First-principles data

r2SCAN on HSE06 geometries run on HfO2 (Pca21), Al on Hf's site next to Ta on Hf's site, charge +1, spin 1/2, about C1 symmetry, nucleus: O with 1 Al at 1.95 Å and 2 Hf at 2.33 to 2.46 Å, with the most spin (remark: the electron may be partly the host's own) finished: quadrupole coupling eQVzz/h of ¹⁷O = -11.2 MHz, net spin on the atom (in its Voronoi cell) = 0.709 electrons
RPBE//rev-vdW-DF2 run on conversion of adsorbed HCHO to adsorbed HCO plus adsorbed hydrogen on Ru(0001) covered beforehand by 2.9 TMM per nm², 1.02 nm² cell, tmm: trimethylenemethane (remark: an adsorbed state may be short-lived) finished: reverse activation barrier from the separately adsorbed products = 0.42 eV
r2SCAN+rVV10 on rev-vdW-DF2 geometries run on Au(111) (clean surface), ordered monolayer of the carboxylic acid C3H6O2 (R-COOH → RCOO* + ½ H2, R = ethyl) (remark: not checked against measurements; without the herringbone reconstruction; a small difference, which magnifies errors) finished: reaction energy per added molecule (on going from 3.92 to 4.58 per nm², negative if favourable) = -0.3 eV, reaction energy per added molecule (on going from 4.58 to 5.49 per nm², negative if favourable) = -0.1 eV
r2SCAN+rVV10 run on Br/Si(100)-(2×1) with Br-Si-Si-Br dimers, etch step (*Si)2(*SiBr)SiBr + HF(g) → (*Si)2SiBrF + *SiHBr (HF breaking the Si-Si dimer bond), 1.18 nm² cell (remark: this method missed its lab check on barriers) finished: activation barrier (from the adsorbed state) = 1.97 eV, transition-state energy (relative to the separated reactants) = 1.72 eV, reverse barrier = 1.98 eV, overall barrier (largest rise from any state to a later one) = 1.97 eV
RPBE run on GaSb (gallium(III) antimonide) (F-43m), in tension along [111], other stresses relaxed (remark: the same calculation in r2SCAN missed its lab check; in r2SCAN an instability sets in before the peak) finished: ideal tensile strength (first peak of the true stress) = 7.19 GPa
PBEsol on HSE06 geometries run on InGaZnO4 (indium gallium zinc oxide) (P2/m), Hf atom occupying an In lattice site adjacent to a Zn antisite on the Ga site, Ga and Zn ordered in rows, charge +1, spin 1/2, on the In site with 6 O at a mean 2.19 Å, about Cs symmetry, nucleus: O with 3 Zn at 1.97 to 1.98 Å and 1 Ga at 1.99 Å, 2.65 Å from the atom with the most spin (remark: not a gapped ground state in this method) finished: isotropic ¹⁷O hyperfine coupling a = -3.03 MHz, axial ¹⁷O hyperfine coupling b (A∥ = a + 2b) = -11.0 MHz, quadrupole coupling eQVzz/h of ¹⁷O = -1.42 MHz, net spin on the atom (in its Voronoi cell) = 0.066 electrons
harmonic transition-state theory on optB88-vdW//rev-vdW-DF2 run on SiH3Cl* → SiH3* + Cl* on the Si-terminated TaSi2(10-12) surface with 3.9 N(CH3)2/nm² preadsorbed, 1.53 nm² cell (remark: the same calculation in rev-vdW-DF2 missed its lab check on clean surfaces' barriers; a pose with a barely broken bond is lower; an adsorbed state may be short-lived; the layer rearranges into a higher form than its reference, and a lower one may exist) finished: log10 of the forward rate constant in s⁻¹ (200 °C) = -0.8, log10 of the forward rate constant in s⁻¹ (300 °C) = 1.2, log10 of the forward rate constant in s⁻¹ (400 °C) = 2.6
r2SCAN+rVV10 on rev-vdW-DF2 geometries run on clean rutile GeO2 (110) surface, ordered monolayer of the sulfonic acid C18H38O3S (R-SO3H → RSO3* + H*, R = octadecyl, H* on a surface anion) (remark: not checked against measurements; sensitive to the slab's thickness; a small difference, which magnifies errors) finished: reaction energy per added molecule (on going from 2.80 to 3.74 per nm², negative if favourable) = -2.7 eV
r2SCAN+rVV10//rev-vdW-DF2 run on Al(C2H5)3(ads) → Al(C2H5)2(ads) + C2H5(ads) on θ-CuAl2(001) (Al termination, C2H5 precoverage 6.2 nm⁻²), 1.46 nm² cell (remark: the same calculation in rev-vdW-DF2 missed its lab check on clean surfaces' barriers; the surface itself rearranges; the layer has a lower arrangement that the search missed; the layer rearranges into a higher form than its reference, and a lower one may exist) finished: activation barrier from the adsorbed reactant = 1.75 eV
transition-state theory on r2SCAN+rVV10 run on InP(001) in its 2×4 mixed-dimer structure, otherwise bare, reaction AsH2C(CH3)3(g) + Cl* → AsHC(CH3)3* + HCl(g) (exchange with a surface group; the molecule's H atom bonds to the surface group's Cl atom, and the rest of the molecule stays on the surface) at a surface In atom, a neighbouring P bears H, 2.77 nm² cell (remark: not checked against measurements; a higher saddle may lie on the way; the barrier may be largely the molecule's release from another site; the products lie above the transition state) finished: log10 of the rate constant of crossing the barrier in s⁻¹ (from the adsorbed state, 400 °C) = -0.6, log10 of the rate constant of crossing the barrier in s⁻¹ (from the adsorbed state, 550 °C) = 1.7, log10 of the rate constant of crossing the barrier in s⁻¹ (from the adsorbed state, 700 °C) = 3.4
r2SCAN ΔSCF on r2SCAN+rVV10 geometries run on hydroxylated (0001) slab of wurtzite ZnO (bridging OH: 5.6 nm⁻²), O atom (bonded to C; accepting an H bond from O) of intact adsorbed acetylacetone (enol), coverage 0.92 per nm² (remark: not checked against measurements; the slab has an unscreened polarization field; at best metastable, as a reacted form is lower; a bond of the surface opens) finished: core-level O 1s binding-energy shift (relative to O bonded to C in gaseous Hacac) = -2.60 eV, initial-state part of the O 1s shift (relative to O bonded to C in gaseous Hacac) = -1.10 eV, final-state (screening) part of the O 1s shift (relative to O bonded to C in gaseous Hacac) = -1.50 eV
r2SCAN+rVV10 run on a-Zn2SiO4, reaction Zn-O + CH3OH → Zn-OCH3 + H-O of one molecule with one Zn-O bond, at one 2.01 Å bond picked as typical, with the attacked Zn bonded to 4 O, and the leaving O to 1 Si and 3 Zn at angles of 95°, 123° and 135° to the bond, at the transition state (remark: a learned potential made the glass; other bonds change too) finished: Bader charge of the attacked Zn = 1.32 e, Bader charge of the leaving O = -1.48 e, Bader charge of the molecule's O = -1.21 e, Bader charge of the transferred H = 0.63 e
RPBE//rev-vdW-DF2 run on reaction Ru(acac)2(CO)2* → Ru(CH3C(O)CHC(CH2)O)(acac)(CO)2* + H* on Al/Ru-terminated RuAl(110), acac: acetylacetonate (remark: this method puts whole depositions too far uphill) finished: reaction energy (each species adsorbed separately) = -0.33 eV
r2SCAN on HSE06 geometries run on β-gallia, Sb atom occupying a Ga lattice site, charge +1, spin 1/2, on the Ga site with 6 O at a mean 2.00 Å, about Cs symmetry, nucleus: O with 2 Ga at 1.85 Å and 1 Sb at 2.07 Å, 2.07 Å from the atom with the most spin (remark: this charge is never the stable one) finished: quadrupole coupling eQVzz/h of ¹⁷O = 6.78 MHz, net spin on the atom (in its Voronoi cell) = 0.090 electrons
PBEsol ΔSCF on r2SCAN+rVV10 geometries run on bare rutile TiO2(110), Cl atom (in Cl3Si; bonded to Si, and to Ti of the surface; Cl-Si 2.18 Å, Cl-surface Ti 2.66 Å) of the adsorbed product of the step Si2Cl6 → SiCl3* + SiCl3* (SiCl3 = trichlorosilyl), coverage 0.87 per nm² (remark: not checked against measurements; the product may have lower forms) finished: core-level Cl 2p3/2 binding-energy shift (relative to Cl bonded to Si in gaseous Si2Cl6) = -1.78 eV
PW6B95-D3(BJ)//ωB97X-D3(BJ) run on product complex (PC) for the ligand exchange ZrCl4(g) + Ga(CH3)3(g) → Zr(CH3)Cl3(g) + Ga(CH3)2Cl(g), singlet (remark: not checked against measurements) finished: enthalpy at 298 K relative to the separated reactants = -46.9 kJ/mol
PBEsol on HSE06 geometries run on beta-trisilicon tetranitride, Nb atom occupying a Si lattice site, charge -1, spin 1, about Cs symmetry, nucleus: N with 2 Si at 1.69 Å and 1 Nb at 2.13 Å, 2.13 Å from the atom with the most spin finished: isotropic ¹⁴N hyperfine coupling a = -3.62 MHz, axial ¹⁴N hyperfine coupling b (A∥ = a + 2b) = -0.35 MHz, quadrupole coupling eQVzz/h of ¹⁴N = -1.35 MHz, net spin on the atom (in its Voronoi cell) = 0.071 electrons
r2SCAN+rVV10//rev-vdW-DF2 run on AlBrI* dissociation to AlI* + Br* on the (110) face of Al-terminated D0₂₃ (ZrAl3-type) ZrAl3 (remark: the same calculation in rev-vdW-DF2 missed its lab check) finished: activation barrier from the adsorbed reactant = 0.30 eV
rev-vdW-DF2 run on decomposition of adsorbed CCHCC to adsorbed CHC and adsorbed C2 on the Ir(100) surface (remark: this method missed its lab check) finished: activation barrier from the adsorbed reactant = 1.47 eV
PBEsol ΔSCF on HSE06 geometries run on HfO2/Si(001) interface, Hf atom (bonded to 5 O at 2.01 to 2.17 Å and 1 Hf at 3.46 Å; 2.0 Å from the defect's centre; 6.7 Å into the amorphous HfO2 from the interface) at an O vacancy (charge 0; 6.6 Å into the amorphous HfO2 from the interface) in a stack (remark: atoms' shifts narrowly missed their lab check; one small model of the interface; a final state kept from drawing electrons into an empty level; the frozen core made Hf's shifts 21% too large in test molecules) finished: core-level Hf 4f binding-energy shift (relative to the mean line inside the amorphous HfO2 without the defect) = -0.35 eV, initial-state part of the Hf 4f shift (relative to the mean line inside the amorphous HfO2 without the defect) = -0.11 eV, final-state (screening) part of the Hf 4f shift (relative to the mean line inside the amorphous HfO2 without the defect) = -0.24 eV
r2SCAN on HSE06 geometries run on 4H-carborundum, C antisite on the Si site adjacent to a Mg atom occupying a Si lattice site, 4H polytype, charge 0, spin 1, on the hexagonal site of Si and the quasi-cubic site of Si, about C1 symmetry, nucleus: C with 3 Si at 1.82 to 1.83 Å and 1 Mg at 2.09 Å, 3.12 Å from the atom with the most spin (remark: the ground state is unsure) finished: net spin on the atom (in its Voronoi cell) = 0.163 electrons
DFT (r2SCAN) run on ZnO (P63mc) with Ge on 2.08% of the Zn sites (8.8×10²⁰ cm⁻³), periodic array of neutral dopants, at the undoped r2SCAN lattice, site symmetry 3m, no spin-orbit coupling (remark: not checked against measurements) finished: Fermi level above the conduction band edge (undoped host with as many electrons in jellium) = 1.481 eV
r2SCAN-D4/SMD//B3LYP-D4 run on reaction of H3PO4 with Si(OH)F2–OSiH3 (model compound for SiO2) that cleaves the Si–O linkage in aqueous solution, 1 further explicit water, etchant at 1 mol/L, associative path (remark: this method missed its lab check; in ωB97M-V/SMD it lies below a neighboring minimum, so is no barrier from that side) finished: Gibbs energy of the first transition state relative to the separated reactants (Si-O forms, 25 °C) = 25.7 kJ/mol, Gibbs energy of the second transition state relative to the separated reactants (H transfer, 25 °C) = 42.9 kJ/mol
r2SCAN molecular dynamics run on AlN(0001):OH(0.75 ML)+H2O(0.25 ML) on top Al atoms, recoil ejection of Al(OH) from the surface, kick along the outward normal to the group Al(OH) as a whole, which has 3 Al-N bonds to the surface and whose Al lies 2.28 Å below the highest atom, 1.00 nm² cell at 0 K, one trajectory after a recoil of 12.62 eV (remark: may be off, as the trajectory didn't conserve energy well) finished: greatest force pulling the Al(OH) back = 6.75 eV/Å, rise of the Al(OH) at the greatest force = 1.04 Å, angle of its flight from the normal (as the Al(OH) comes clear) = 1 degrees, kinetic energy of its lateral motion (as the Al(OH) comes clear) = 0.00 eV, kinetic energy of its rotation and vibration (as the Al(OH) comes clear) = 0.13 eV, kinetic energy of the slab (as the Al(OH) comes clear) = 1.38 eV
ωB97M-V/SMD//B3LYP-D4 with 12 explicit outer waters run on the aqueous equilibrium [Au(C3H4N2)(H2O)]⁺ + C3H4N2 ⇌ [Au(C3H4N2)2]⁺ + H2O, ligand, in any protonation state: pyrazole (remark: this method missed its lab check; the method's mean absolute error on like measurements is 2.5 log units) finished: log10 of the binding constant at 25 °C = 8.7, standard Gibbs energy of reaction at 25 °C = -49.7 kJ/mol
transition-state theory on HSE06-D3(BJ)//r2SCAN+rVV10 run on Ge(100)-(2×1):H,SH in which every dimer carries one SH and one H and every SH sits on the same side of the row, etch step (*Ge)2(*GeH)Ge(SH) + HCl(g) → (*Ge)2GeCl(SH) + *GeH2 (HCl breaking the Ge-Ge dimer bond), at a site where one Ge atom starts bonded to S at 2.26, Ge at 2.45, Ge at 2.46, Ge at 2.50 Å, 1.28 nm² cell (remark: r2SCAN+rVV10 missed its lab check on barriers; a lower path may exist) finished: log10 of the rate of crossing the barrier in s⁻¹ (from the gas at 1 Torr, per free site, 25 °C) = -16.0, log10 of the rate of crossing the barrier in s⁻¹ (from the gas at 1 Torr, per free site, 250 °C) = -7.9, log10 of the rate of crossing the barrier in s⁻¹ (from the gas at 1 Torr, per free site, 600 °C) = -3.4, log10 of the rate constant of crossing the barrier in s⁻¹ (from the adsorbed state, 25 °C) = -11.4, log10 of the rate constant of crossing the barrier in s⁻¹ (from the adsorbed state, 250 °C) = -1.0, log10 of the rate constant of crossing the barrier in s⁻¹ (from the adsorbed state, 600 °C) = 4.5
HSE06 on r2SCAN+rVV10 geometries run on wurtzite GaN alloyed with Mg and Zr at 8.33% and 8.33% of the cation sites, respectively, (0001) film at +2% biaxial strain, one quasi-random Ga40Mg4Zr4N48 cell, uniform polarization reversal through the layered hexagonal structure (remark: not checked against measurements) finished: switching barrier = 346.0 meV per formula unit
transition-state theory on r2SCAN+rVV10 run on otherwise hydrogen-covered silicon (110) surface, reaction F* + H* → HF(g) (recombinative desorption) at two top atoms that face each other across a trough (Si-F and Ge-H), 1.25 nm² cell (remark: this method missed its lab check on barriers; the products lie above the transition state; the saddle may be that of another motion) finished: log10 of the rate constant of crossing the barrier in s⁻¹ (400 °C) = -7.6, log10 of the rate constant of crossing the barrier in s⁻¹ (600 °C) = -2.7, log10 of the rate constant of crossing the barrier in s⁻¹ (800 °C) = 0.4, log10 of the rate constant of crossing the barrier in s⁻¹ (1000 °C) = 2.5
DFT (r2SCAN) run on IrSi (iridium monosilicide) (Pnma), interstitial He atom, most stable site, He next to 4 Si and 5 Ir, He taken from He gas (remark: not checked against measurements) finished: solution energy (without zero-point energy) = 3.47 eV, solution energy (with zero-point energy) = 3.61 eV
HSE06 ΔSCF on r2SCAN+rVV10 geometries run on bare α-Al2O3(0001), Si atom (bonded to 3 H, and to O of the surface) of intact adsorbed SiH3Cl, coverage 0.73 per nm² (remark: not checked against measurements; partly dissociated, with a bond stretched by over 18%; at best metastable, as a reacted form is lower; a bond of the surface opens) finished: core-level Si 2p3/2 binding-energy shift (relative to Si bonded to 3 H and Cl in gaseous SiH3Cl) = -0.46 eV
PBEsol on HSE06 geometries run on amorphous HfO2 on amorphous SiO2, O vacancy with added F (charge +1; 1.2 Å into the amorphous HfO2 from the interface; nearest its centre are F at 0.0 Å, Hf at 2.1 Å and Hf at 2.2 Å) in a stack (remark: atoms' shifts narrowly missed their lab check; one small model of the interface; includes a wider rearrangement of the stack) finished: initial-state O 1s binding-energy shift caused by the defect (one atom 3.4 Å from the defect's centre) = -0.14 eV, initial-state Hf 4f binding-energy shift caused by the defect (one atom 3.7 Å from the defect's centre) = -0.13 eV, initial-state O 1s binding-energy shift caused by the defect (one atom 3.7 Å from the defect's centre) = 0.19 eV, initial-state Hf 4f binding-energy shift caused by the defect (one atom 4.0 Å from the defect's centre) = -0.10 eV
r2SCAN on HSE06 geometries run on cubic yttrium(III) oxide, Mn atom occupying an Y lattice site, charge -1, spin 5/2, on the Y site with 6 O at a mean 2.28 Å, about S6 symmetry, nucleus: O with 3 Y at 2.22 to 2.29 Å and 1 Mn at 2.30 Å, 2.3 Å from the atom with the most spin, mean of 6 alike finished: quadrupole coupling eQVzz/h of ¹⁷O = -1.76 MHz, net spin on the atom (in its Voronoi cell) = 0.047 electrons